Calculated properties

We ran DFT-r2SCAN on Co at the coherent interface of Ir(111) with Ru(0001) (substituting for Ir 3.3 Å from the interface plane, one solute atom per 0.77 nm², matched at 1:1 surface cells, rotated by 0°, Ru strained by 0.5% and 0.5%) (remark: not checked against measurements; an idealized interface, with no sites tried inside the Ru) and found that its energy of the segregated solute minus that of the solute on a substitutional site in bulk Ir is 0.03 eV.

We ran DFT-r2SCAN on Ta at the Σ9 symmetric tilt grain boundary with [1-10] tilt axis and (221) habit plane in fcc Ir (substituting on the most compressed Ir site, one solute atom per 0.89 nm²) (remark: this method missed its lab check) and found that its energy of the segregated solute minus that of the solute on a substitutional site in bulk Ir is 0.18 eV.